WPd5Cu4 (P4/mmm), (110) surface, 3.9 Å film by r2SCAN meta-GGA -> mean distance to the nearest neighbour 2.539 Å, distance between the film's outermost nuclei 2.057 Å, shortest distance between two atoms 2.521 Å
PdSe2 (Pa-3), (001) surface, 12.5 Å film by MACE-MPA-0 (machine-learned potential) -> surface energy 0.19 J/m²
Ta2MoAlN2 (P21/m) by vdW-DF3-opt1 -> density of states within about 0.4 eV of the Fermi level 0.381 states/eV per atom
LaAlGe2, slab model of the (001) surface, about 7 Å thick (on the ordered crystal's own axes), with Cu for the outermost Al by HSE12s+SOC -> calculated band gap 0.00 eV
tetragonal Y5AgIn4 (P4/mmm) by MS-PBEl (remark: doubtful: it includes the strain energy of another functional's geometry) -> energy of formation -0.56 eV per atom
(001)-oriented tetragonal Sc2As surface (P4/nmm), 22.3 Å film by vdW-DF-cx (remark: doubtful: it includes the strain energy of another functional's geometry) -> surface energy 1.27 J/m²
(110)-oriented tetragonal La5Se4S surface (I4/mmm), 9.0 Å film by DFT (PBEsol) -> work function 2.38 eV
(11-20)-oriented trigonal BeCdSSe surface (P3m1), 9.5 Å film by r²SCAN+rVV10 -> ionization potential 5.64 eV
monoclinic Mg3Se2Te (Cc) by DFT-LDA -> mean electronic relative permittivity 5.135, long-wavelength refractive index (mean over directions) 2.266
tetragonal TiAl3 (I4/mmm), Cd_Ti (site 2 of 2), 12.5% Cd by OFR2 -> density of states within about 0.4 eV of the Fermi level 0.357 states/eV per atom
monoclinic ZrTi2Sn2Se10 (C2/m) by rVV10 (remark: without LO-TO splitting) -> top optical phonon 252 cm⁻¹
double perovskite Sr2AlTaO6 (Fm-3m), Te_Ta, 1 in 4 by MS1 -> net spin moment of the cell 0.999 μB, largest spin moment on one atom 0.243 μB
(101)-oriented tetragonal Co5BSi2 surface (I4/mcm), 3.8 Å film by DFT (PBEsol) -> surface energy 2.36 J/m²
Hf4InGaN2 (P-6m2), (11-20) surface, 8.0 Å film by r2SCAN meta-GGA -> surface energy 1.95 J/m²
trigonal Cs2CoS2F (P-3m1) by PBEsol+DMFT -> largest lasting moment of a d shell in the paramagnet 0.000 μB, largest instantaneous moment of a d shell 1.320 μB
tetragonal Mg10NiRh7Bi2 (I4/mmm), far pair by r2SCAN meta-GGA -> density of states within about 0.4 eV of the Fermi level 0.448 states/eV per atom